Calculated properties

β-Si$_{3}$N$_{4}$(0001) with 6.0 × 10¹⁴ cm⁻² OH and 6.0 × 10¹⁴ cm⁻² NH, MoO2Cl2 adsorbed on a full inhibitor layer of bis(dimethylamino)dimethylsilane (bound by SiMe2(NMe2)2 + H* → SiC4H12N* + C2H7N; 2.0 per nm²), less one molecule per cell,, 1.50 nm² cell | r2SCAN+rVV10 (remark: not checked against measurements; the slab has a lower form) | molecular adsorption energy (negative if bound) -0.93 eV
a-HfO$_{2}$ (6.7 OH/nm²), (cyclopentadienyl)tris(dimethylamido)hafnium adsorbed on a full inhibitor layer of pivalic acid (bound by tBuCOOH + OH* → C5H9O2* + H2O; 3.3 per nm²), less one molecule per cell,, 1.19 nm² cell | r2SCAN+rVV10 (remark: not checked against measurements; one patch of a glass that a learned potential made) | molecular adsorption energy (negative if bound) -1.08 eV
a-Al$_{2}$O$_{3}$ (7.2 OH/nm²), Mo(CO)6 adsorbed on a full inhibitor layer of pivalic acid (bound by tBuCOOH + OH* → C5H9O2* + H2O; 3.6 per nm²), less one molecule per cell,, 1.11 nm² cell | optB88-vdW//r2SCAN+rVV10 (remark: not checked against measurements; one patch of a glass that a learned potential made; the slab has a lower form) | molecular adsorption energy (negative if bound) -0.70 eV
amorphous SiO2 with 4.1 OH per nm², trimethylgallium adsorbed, 1.45 nm² cell | optB88-vdW//r2SCAN+rVV10 (remark: not checked against measurements; one patch of a glass that a learned potential made; the slab has a lower form) | molecular adsorption energy (negative if bound) -0.76 eV
clean ruthenium (0001) surface, (1-ethyl-1,4-cyclohexadiene)(ethylbenzene)ruthenium adsorbed on a full inhibitor layer of butanethiol (bound by BuSH → C4H9S* + ½ H2; 5.7 per nm²), 1.57 nm² cell | r2SCAN+rVV10 (remark: not checked against measurements) | molecular adsorption energy (negative if bound) -0.57 eV
bare TiN(100) slab, isopropoxodimethylaluminium adsorbed, 1.16 nm² cell | rev-vdW-DF2//r2SCAN+rVV10 (remark: not checked against measurements) | molecular adsorption energy (negative if bound) -2.44 eV
amorphous TiO2 with 4.1 OH per nm², MoCl5 adsorbed on a full inhibitor layer of aniline (bound by aniline + OH* → C6H6N* + H2O; 2.7 per nm²), less one molecule per cell,, 1.46 nm² cell | r2SCAN+rVV10 (remark: not checked against measurements; one patch of a glass that a learned potential made) | molecular adsorption energy (negative if bound) -1.81 eV
Cu$_{2}$O(100) slab with 5.6 bridge-bonded OH per nm² (native Cu oxide model), isopropoxodimethylaluminium adsorbed, 1.43 nm² cell | r2SCAN+rVV10 (remark: not checked against measurements; includes a rearrangement of the surface) | molecular adsorption energy (negative if bound) -1.90 eV
hydroxylated m-ZrO$_{2}$($\bar{1}$11) surface (4.5 bridging OH/nm²), bis(ethylcyclopentadienyl)ruthenium adsorbed on a full inhibitor layer of aniline (bound by aniline + OH* → C6H6N* + H2O; 2.3 per nm²), less one molecule per cell,, 1.33 nm² cell | r2SCAN+rVV10 (remark: not checked against measurements) | molecular adsorption energy (negative if bound) -1.20 eV
clean tungsten (110) surface, HfCl4 adsorbed on a full inhibitor layer of isopropanol (bound by iPrOH → C3H7O* + ½ H2; 4.0 per nm²), less one molecule per cell,, 1.48 nm² cell | optB88-vdW//r2SCAN+rVV10 (remark: not checked against measurements) | molecular adsorption energy (negative if bound) -0.47 eV
a-Ta$_{2}$O$_{5}$ (4.7 OH/nm²), tetrakis(dimethylamido)molybdenum adsorbed, 1.27 nm² cell | ωB97M-V//r2SCAN+rVV10 (remark: not checked against measurements; one patch of a glass that a learned potential made; the slab has a lower form) | molecular adsorption energy (negative if bound) -1.73 eV
clean copper (111) surface, AlCl3 adsorbed, 0.88 nm² cell | rev-vdW-DF2//r2SCAN+rVV10 (remark: this method missed its lab check on desorption) | molecular adsorption energy (negative if bound) -1.23 eV
a-InGaZnO$_{4}$ (6.9 OH/nm²), Mo(CO)6 adsorbed, 1.16 nm² cell | HSE06-D3(BJ)//r2SCAN+rVV10 (remark: not checked against measurements; one patch of a glass that a learned potential made; the slab has a lower form) | molecular adsorption energy (negative if bound) -0.84 eV
bare Mo(110), TaCl5 adsorbed, 1.12 nm² cell | optB88-vdW//r2SCAN+rVV10 (remark: not checked against measurements) | molecular adsorption energy (negative if bound) -4.23 eV
pristine Si(100) with tilted dimers in a p(2×2) arrangement, (tert-butyl)phosphine adsorbed, 1.18 nm² cell | r2SCAN+rVV10 | molecular adsorption energy (negative if bound) -1.79 eV
amorphous MoO3 with 4.1 OH per nm² (a model of molybdenum's native oxide), butanal adsorbed, 1.46 nm² cell | rev-vdW-DF2//r2SCAN+rVV10 (remark: not checked against measurements; one patch of a glass that a learned potential made) | molecular adsorption energy (negative if bound) -0.98 eV